{"compound": "FeGaAl", "space_group": "Pmmm", "method": "r²SCAN", "density [g/cm3]": 5.46, "energy relative to the most stable decomposition products [meV per atom]": 12, "atomisation energy per atom [eV per atom]": 3.87, "DOS at EF [per eV per atom]": 0.09}
{"compound": "orthorhombic LaNiCd", "space_group": "Cmcm, orthorhombic", "method": "GGA-PBEsol", "shear modulus of elasticity [GPa]": 22, "Young's modulus [GPa]": 60}
{"compound": "monoclinic Sb2(SO3)2(SO4)", "space_group": "C2/c, monoclinic", "system": "start: r²SCAN", "method": "G0W0@r2SCAN", "minimum over k of Ec(k) − Ev(k) in r2SCAN-based G0W0 [eV]": 6.56, "G₀W₀/r²SCAN gap difference Eg(direct) − Eg(fundamental) [eV]": 0.15}
{"compound": "LiMgSbO4", "space_group": "P4122", "system": "(001) surface", "method": "r2SCAN+rVV10", "γ_surf [J m-2]": 1.3}